Calculated properties

Formula; Space group; System; Theory; Remark; Result
ZrTi2NiSi4; Pmm2; -; GGA-PBEsol; -; density of electronic states g(E) within roughly 0.2 eV on either side of the Fermi level 0.664 states/eV per atom
PdAs2; I4/mmm; +1.2% biaxial strain in the (001) plane; vdW-DF-cx; -; "density of electronic states g(E) within roughly 0.2 eV on either side of the Fermi level 0.421 states/eV per atom; average electron speed at the Fermi level 7.820 10⁵ m/s; energy relative to the unstrained structure 1.815 meV per atom; average in-plane stress (tensile positive) 1.407 GPa"
PbSiGe2; R3m; -; GGA-PBE; -; "density of electronic states g(E) within roughly 0.2 eV on either side of the Fermi level 0.151 states/eV per atom; average electron speed at the Fermi level 6.007 10⁵ m/s"
Ti4CN3; Cmmm; -2% (001) biaxial strain; r²SCAN+rVV10; -; density of electronic states g(E) within roughly 0.2 eV on either side of the Fermi level 0.350 states/eV per atom
ZrTiGe2; P-6m2; P-6m2 starting geometry; r²SCAN; -; "density of electronic states g(E) within roughly 0.2 eV on either side of the Fermi level 0.210 states/eV per atom; average electron speed at the Fermi level 3.943 10⁵ m/s"
Co5Cu3; P-6m2; under biaxial strain of +2.4% in the (0001) plane, other dimensions fixed; GGA-PBE; -; "density of electronic states g(E) within roughly 0.2 eV on either side of the Fermi level 0.836 states/eV per atom; spin polarization near E_F -60.41 %; maximum spin magnetic moment on a single atom 1.788 μ_B; average in-plane stress (tensile positive) 8.998 GPa"
GeSb2S4; R-3m; under biaxial strain of +1% in the (0001) plane, other dimensions fixed; r²SCAN+rVV10; -; "density of electronic states g(E) within roughly 0.2 eV on either side of the Fermi level 0.372 states/eV per atom; energy relative to the unstrained structure 2.317 meV per atom; average in-plane stress (tensile positive) 1.563 GPa"
TaMoSe2Te2; P-6m2; under uniaxial strain of +2.4% in the [1-100] direction, other dimensions fixed; rev-vdW-DF2; -; "density of electronic states g(E) within roughly 0.2 eV on either side of the Fermi level 0.572 states/eV per atom; energy relative to the unstrained structure 5.465 meV per atom; uniaxial normal stress (compression negative) 3.107 GPa"
Co2SSb2O; Pm; +0.75% (010) biaxial strain; GGA-PBE; doubtful; density of electronic states g(E) within roughly 0.2 eV on either side of the Fermi level 0.240 states/eV per atom
rock-salt HfN; -; at 5 GPa; LDA; -; "density of electronic states g(E) within roughly 0.2 eV on either side of the Fermi level 0.289 states/eV per atom; average electron speed at the Fermi level 11.36 10⁵ m/s"
Al3Sn; Pm-3n; on the lattice of Zr3Sn; GGA-PBE; doubtful; density of electronic states g(E) within roughly 0.2 eV on either side of the Fermi level 0.609 states/eV per atom
Mn2Cu3; C2/m; -; LDA; -; "density of electronic states g(E) within roughly 0.2 eV on either side of the Fermi level 0.812 states/eV per atom; spin polarization near E_F -16.15 %; maximum spin magnetic moment on a single atom 2.938 μ_B"
ScTaAs2Cl2; P2/m; -; LDA; -; density of electronic states g(E) within roughly 0.2 eV on either side of the Fermi level 0.417 states/eV per atom
Li2CuO2; C2/c; ε_[100] = -0.5%, uniaxial; SCAN; -; density of electronic states g(E) within roughly 0.2 eV on either side of the Fermi level 0.444 states/eV per atom
HfTi3Si4; Pmmm; at 2.5 GPa; rVV10; -; density of electronic states g(E) within roughly 0.2 eV on either side of the Fermi level 0.510 states/eV per atom
HfMoCN; P3m1; -3% (0001) biaxial strain; LAK; -; "density of electronic states g(E) within roughly 0.2 eV on either side of the Fermi level 0.341 states/eV per atom; average electron speed at the Fermi level 3.776 10⁵ m/s"